When the gas-phase dissociative electron attachment e⁻ + Ru(OH) → Ru + OH⁻ is calculated with B2GP-PLYP-D3(BJ)//ωB97X-D3(BJ) (remark: not checked against measurements; an atom's spin-orbit lowering may be too small), the reaction threshold energy from thermochemistry at 0 K is 1.52 eV.

When the gas-phase reaction e + WHCl₂ → WHCl + Cl⁺ + 2e is calculated with B2GP-PLYP-D3(BJ)//ωB97X-D3(BJ) (remark: not checked against measurements), the reaction threshold energy from thermochemistry at 0 K is 17.45 eV.